First-principles data

SbSeS (space group C2/m) was studied in r²SCAN, where its mean electron effective mass equals 0.26 m_e.

ordered MoS1.25Se0.75 (space group Pm) was studied in PBE+D3(BJ) (remark: doubtful), where its mean electron effective mass equals 0.66 m_e.